{"formula": "PtAl", "sg": "P2_13", "case": "freestanding (111) thin film (t = 0.56 nm), 8 atomic planes, asymmetric terminations, upper face ending in Pt and truncated 0.87 Å above the next Al plane, 300 K, conduction in the [10-1] direction, site-projected within atomic spheres", "xc": "r2SCAN meta-GGA", "fraction of the ballistic conductance carried by layer 1 from the top (Pt) [%]": 8.1, "fraction of the ballistic conductance carried by layer 2 from the top (Al) [%]": 5.1, "fraction of the ballistic conductance carried by layer 3 from the top (Pt) [%]": 26.0, "fraction of the ballistic conductance carried by layer 4 from the top (Al) [%]": 1.1, "fraction of the ballistic conductance carried by layer 5 from the top (Pt) [%]": 13.8, "fraction of the ballistic conductance carried by layer 6 from the top (Al) [%]": 5.3}
{"formula": "TiSi", "sg": "Pnma", "case": "free-standing 0.54 nm thick (010) film, 3 atomic layers, 300 K, current along [001], by projection on atomic spheres", "xc": "r2SCAN meta-GGA", "proportion of the total ballistic conductance G_bal on the Ti and Si atoms of plane 1 from the top [%]": 39.5, "proportion of the total ballistic conductance G_bal on the Ti and Si atoms of plane 2 from the top [%]": 21.0}
{"formula": "CoAl", "sg": "Pm-3m", "case": "suspended 0.84 nm diameter [111]-oriented nanowire, periodic Al12Co12 cell of 24 atoms, current parallel to the wire at 300 K, weighted by atomic-sphere projections", "xc": "DFT (PBEsol)", "fraction of the ballistic conductance carried by undercoordinated atoms [%]": 87.0}
{"formula": "Au", "sg": "Fm-3m", "case": "freestanding (110) thin film (t = 3.06 nm), 21 monolayers, 300 K, transport along [1-10], projected onto atomic spheres", "xc": "r2SCAN meta-GGA", "fraction of the ballistic conductance carried by layer 7 from the top [%]": 4.8, "fraction of the ballistic conductance carried by layer 8 from the top [%]": 4.8, "fraction of the ballistic conductance carried by layer 9 from the top [%]": 4.8, "fraction of the ballistic conductance carried by layer 10 from the top [%]": 4.8, "fraction of the ballistic conductance carried by layer 11 from the top [%]": 4.8}
{"formula": "Mo", "sg": "Im-3m", "case": "freestanding (110) thin film (t = 1.78 nm), thickness: 8 atomic layers, top-side adsorbate: ordered N at 7.1 atoms/nm², temperature: 300 K, transport direction: [1-1-1], partitioning: atomic-sphere projection", "xc": "r2SCAN meta-GGA", "fraction of the ballistic conductance carried by layer 6 from the top [%]": 11.5, "fraction of the ballistic conductance carried by layer 7 from the top [%]": 11.1, "fraction of the ballistic conductance carried by layer 8 from the top [%]": 21.1}
{"formula": "MoP", "sg": "P-6m2", "case": "freestanding (0001) thin film (t = 1.11 nm), thickness 7 atomic layers, two Mo-terminated surfaces, plus an ordered top-side H adlayer, areal density 5.5 at./nm², T = 300 K, I ∥ [11-20], resolved by atomic-sphere weights", "xc": "r2SCAN meta-GGA", "relative contribution of adsorbed hydrogen to the ballistic conductance [%]": 0.2, "fraction of the ballistic conductance carried by layer 1 from the top (Mo) [%]": 30.5, "fraction of the ballistic conductance carried by layer 2 from the top (P) [%]": 1.6, "fraction of the ballistic conductance carried by layer 3 from the top (Mo) [%]": 20.0, "fraction of the ballistic conductance carried by layer 4 from the top (P) [%]": 1.5, "fraction of the ballistic conductance carried by layer 5 from the top (Mo) [%]": 21.7}
{"formula": "WC", "sg": "P-6m2", "case": "freestanding (11-20) thin film (t = 0.44 nm), 3 monolayers, 300 K, transport along [0001], projected onto atomic spheres", "xc": "r2SCAN meta-GGA", "remark": "magnetic here, unlike the bulk, perhaps spuriously; functionals differ widely on its moments; another spin state competes", "proportion of the total ballistic conductance G_bal on the W and C atoms of plane 1 from the top [%]": 37.6, "proportion of the total ballistic conductance G_bal on the W and C atoms of plane 2 from the top [%]": 24.8}
{"formula": "Cu", "sg": "Fm-3m", "case": "freestanding (100) thin film (t = 0.72 nm), 4 monolayers, 300 K, transport along [011], projected onto atomic spheres", "xc": "r2SCAN meta-GGA", "fraction of the ballistic conductance carried by layer 1 from the top [%]": 24.6, "fraction of the ballistic conductance carried by layer 2 from the top [%]": 25.4}
{"formula": "NbSi2", "sg": "P6_222", "case": "freestanding (0001) thin film (t = 0.88 nm), 4 monolayers, 300 K, transport along [11-20], projected onto atomic spheres", "xc": "r2SCAN meta-GGA", "proportion of the total ballistic conductance G_bal on the Nb and Si atoms of plane 1 from the top [%]": 36.8, "proportion of the total ballistic conductance G_bal on the Nb and Si atoms of plane 2 from the top [%]": 19.1, "proportion of the total ballistic conductance G_bal on the Nb and Si atoms of plane 3 from the top [%]": 13.2, "proportion of the total ballistic conductance G_bal on the Nb and Si atoms of plane 4 from the top [%]": 30.9}
{"formula": "CuAl2", "sg": "I4/mcm", "case": "suspended 0.8 nm diameter [100]-oriented nanowire, periodic Al14Cu7 cell of 21 atoms, current parallel to the wire at 300 K, weighted by atomic-sphere projections", "xc": "r2SCAN meta-GGA", "fraction of the ballistic conductance carried by undercoordinated atoms [%]": 82.0}
{"formula": "IrAl", "sg": "Pm-3m", "case": "suspended 0.98 nm diameter [110]-oriented nanowire, periodic Al12Ir12 cell of 24 atoms, current parallel to the wire at 300 K, weighted by atomic-sphere projections", "xc": "r2SCAN meta-GGA", "fraction of the ballistic conductance carried by undercoordinated atoms [%]": 90.0}
{"formula": "Mo3Al", "sg": "Pm-3n", "case": "freestanding (111) thin film (t = 0.75 nm), conduction along [10-1] at 300 K, decomposed by atomic-sphere projection, 11 layers of atoms, each face ending in aluminum", "xc": "r2SCAN meta-GGA", "remark": "very sensitive to the Fermi level", "fraction of the ballistic conductance carried by layer 1 from the top (Al) [%]": 1.1, "fraction of the ballistic conductance carried by layer 2 from the top (Mo) [%]": 26.1, "fraction of the ballistic conductance carried by layer 3 from the top (Al) [%]": 0.6, "fraction of the ballistic conductance carried by layer 4 from the top (Mo) [%]": 13.3, "fraction of the ballistic conductance carried by layer 5 from the top (Al) [%]": 0.2, "fraction of the ballistic conductance carried by layer 6 from the top (Mo) [%]": 18.7}
{"formula": "Ir", "sg": "Fm-3m", "case": "freestanding (110) thin film (t = 0.68 nm), thickness: 5 atomic layers, top-side adsorbate: ordered F at 9.5 atoms/nm², temperature: 300 K, transport direction: [1-10], partitioning: atomic-sphere projection", "xc": "r2SCAN meta-GGA", "remark": "magnetic here, unlike the bulk, perhaps spuriously; functionals differ widely on its moments", "relative contribution of adsorbed fluorine to the ballistic conductance [%]": 2.3, "fraction of the ballistic conductance carried by layer 1 from the top [%]": 20.6, "fraction of the ballistic conductance carried by layer 2 from the top [%]": 18.5, "fraction of the ballistic conductance carried by layer 3 from the top [%]": 16.3, "fraction of the ballistic conductance carried by layer 4 from the top [%]": 18.8, "fraction of the ballistic conductance carried by layer 5 from the top [%]": 23.4}
{"formula": "TaP", "sg": "I4_1md", "case": "freestanding (112) thin film (t = 1.74 nm), 16 atomic planes, asymmetric terminations, upper face ending in Ta, 300 K, conduction in the [1-10] direction, site-projected within atomic spheres", "xc": "r2SCAN meta-GGA", "remark": "magnetic here, unlike the bulk, perhaps spuriously; functionals differ widely on its moments", "fraction of the ballistic conductance carried by layer 7 from the top (Ta) [%]": 5.9, "fraction of the ballistic conductance carried by layer 8 from the top (P) [%]": 0.5, "fraction of the ballistic conductance carried by layer 9 from the top (Ta) [%]": 5.9, "fraction of the ballistic conductance carried by layer 10 from the top (P) [%]": 0.4, "fraction of the ballistic conductance carried by layer 11 from the top (Ta) [%]": 6.5, "fraction of the ballistic conductance carried by layer 12 from the top (P) [%]": 0.5}
{"formula": "NiAl", "sg": "Pm-3m", "case": "free-standing 1.82 nm thick (110) film, 9 atomic layers, with 8.6 F atoms/nm² adsorbed in an ordered layer on the top face, 300 K, current along [001], by projection on atomic spheres", "xc": "r2SCAN meta-GGA", "proportion of the total ballistic conductance G_bal on the Al and Ni atoms of plane 6 from the top [%]": 10.6, "proportion of the total ballistic conductance G_bal on the Al and Ni atoms of plane 7 from the top [%]": 11.6, "proportion of the total ballistic conductance G_bal on the Al and Ni atoms of plane 8 from the top [%]": 11.3, "proportion of the total ballistic conductance G_bal on the Al and Ni atoms of plane 9 from the top [%]": 13.0}
{"formula": "TaN", "sg": "P-6m2", "case": "freestanding (0001) thin film (t = 2.16 nm), conduction along [11-20] at 300 K, decomposed by atomic-sphere projection, 15 layers of atoms, each face ending in tantalum", "xc": "r2SCAN meta-GGA", "remark": "magnetic here, unlike the bulk, perhaps spuriously; functionals differ widely on its moments; another spin state competes", "fraction of the ballistic conductance carried by layer 1 from the top (Ta) [%]": 40.0, "fraction of the ballistic conductance carried by layer 2 from the top (N) [%]": 1.3, "fraction of the ballistic conductance carried by layer 3 from the top (Ta) [%]": 4.0, "fraction of the ballistic conductance carried by layer 4 from the top (N) [%]": 0.2, "fraction of the ballistic conductance carried by layer 5 from the top (Ta) [%]": 2.3, "fraction of the ballistic conductance carried by layer 6 from the top (N) [%]": 0.3}
{"formula": "TiN", "sg": "Fm-3m", "case": "free-standing 0.37 nm thick (111) film, 3 atomic layers, both faces Ti-terminated, 300 K, current along [10-1], by projection on atomic spheres", "xc": "r2SCAN meta-GGA", "remark": "magnetic here, unlike the bulk, perhaps spuriously", "fraction of the ballistic conductance carried by layer 1 from the top (Ti) [%]": 48.8, "fraction of the ballistic conductance carried by layer 2 from the top (N) [%]": 2.4}
{"formula": "CoSi2", "sg": "Fm-3m", "case": "free-standing 0.61 nm thick (111) film, 6 atomic layers, both faces Si-terminated and cut 0.77 Å above the next Co layer, with 8.2 O atoms/nm² adsorbed in an ordered layer on the top face, 300 K, current along [10-1], by projection on atomic spheres", "xc": "r2SCAN meta-GGA", "fraction of the ballistic conductance carried by layer 6 from the top (Si) [%]": 6.9}
{"formula": "Al", "sg": "Fm-3m", "case": "freestanding (110) thin film (t = 2.96 nm), 21 monolayers, 300 K, transport along [1-10], projected onto atomic spheres", "xc": "r2SCAN meta-GGA", "fraction of the ballistic conductance carried by layer 7 from the top [%]": 4.8, "fraction of the ballistic conductance carried by layer 8 from the top [%]": 4.7, "fraction of the ballistic conductance carried by layer 9 from the top [%]": 4.7, "fraction of the ballistic conductance carried by layer 10 from the top [%]": 4.7, "fraction of the ballistic conductance carried by layer 11 from the top [%]": 4.6}
{"formula": "RuAl", "sg": "Pm-3m", "case": "free-standing 0.78 nm thick (111) film, 9 atomic layers, both faces Al-terminated, with 6.5 Cl atoms/nm² adsorbed in an ordered layer on the top face, 300 K, current along [10-1], by projection on atomic spheres", "xc": "r2SCAN meta-GGA", "relative contribution of adsorbed chlorine to the ballistic conductance [%]": 2.5, "fraction of the ballistic conductance carried by layer 1 from the top (Al) [%]": 2.2, "fraction of the ballistic conductance carried by layer 2 from the top (Ru) [%]": 31.2, "fraction of the ballistic conductance carried by layer 3 from the top (Al) [%]": 1.3, "fraction of the ballistic conductance carried by layer 4 from the top (Ru) [%]": 14.1, "fraction of the ballistic conductance carried by layer 5 from the top (Al) [%]": 0.6}
{"formula": "Ru2Si", "sg": "Pnma", "case": "freestanding (100) thin film (t = 0.44 nm), atomic layers: 10, termination: Ru on Si (both surfaces), as-cut outer layer spacing: 0.18 Å, temperature: 300 K, current direction: [010], projection: atomic spheres", "xc": "r2SCAN meta-GGA", "remark": "magnetic here, unlike the bulk, perhaps spuriously; functionals differ widely on its moments; a lower magnetic state may have been missed", "fraction of the ballistic conductance carried by layer 1 from the top (Ru) [%]": 19.2, "fraction of the ballistic conductance carried by layer 2 from the top (Si) [%]": 1.1, "fraction of the ballistic conductance carried by layer 3 from the top (Si) [%]": 0.9, "fraction of the ballistic conductance carried by layer 4 from the top (Ru) [%]": 11.4, "fraction of the ballistic conductance carried by layer 5 from the top (Ru) [%]": 17.4}
{"formula": "Mo2N", "sg": "I4_1/amd", "case": "suspended 0.46 nm diameter [100]-oriented nanowire, periodic Mo4N2 cell of 6 atoms, current parallel to the wire at 300 K, weighted by atomic-sphere projections", "xc": "r2SCAN meta-GGA", "remark": "magnetic here, unlike the bulk, perhaps spuriously; another spin state competes", "fraction of the ballistic conductance carried by undercoordinated atoms [%]": 44.0}
{"formula": "CoSi", "sg": "P2_13", "case": "freestanding (100) thin film (t = 1.1 nm), 20 atomic layers thick, Co/Si termination on both sides, each cut 1.32 Å above the adjacent Co/Si layer, at 300 K, current ∥ the less conductive in-plane <100> axis, atomic-sphere projection", "xc": "r2SCAN meta-GGA", "remark": "magnetic here, unlike the bulk, perhaps spuriously; functionals differ widely on its moments", "fraction of the ballistic conductance carried by layer 7 from the top (Co) [%]": 8.9, "fraction of the ballistic conductance carried by layer 8 from the top (Si) [%]": 0.4, "fraction of the ballistic conductance carried by layer 9 from the top (Si) [%]": 0.5, "fraction of the ballistic conductance carried by layer 10 from the top (Co) [%]": 8.0, "fraction of the ballistic conductance carried by layer 11 from the top (Co) [%]": 4.6, "fraction of the ballistic conductance carried by layer 12 from the top (Si) [%]": 0.5}
{"formula": "Al3Sc", "sg": "Pm-3m", "case": "freestanding (110) thin film (t = 0.72 nm), thickness 5 atomic layers, two Al-terminated surfaces, plus an ordered top-side F adlayer, areal density 4.2 at./nm², T = 300 K, I ∥ [001], resolved by atomic-sphere weights", "xc": "r2SCAN meta-GGA", "relative contribution of adsorbed fluorine to the ballistic conductance [%]": 1.3, "fraction of the ballistic conductance carried by layer 1 from the top (Al) [%]": 8.9, "proportion of the total ballistic conductance G_bal on the Al and Sc atoms of plane 2 from the top [%]": 38.5, "fraction of the ballistic conductance carried by layer 3 from the top (Al) [%]": 7.2, "proportion of the total ballistic conductance G_bal on the Al and Sc atoms of plane 4 from the top [%]": 31.2, "fraction of the ballistic conductance carried by layer 5 from the top (Al) [%]": 12.8}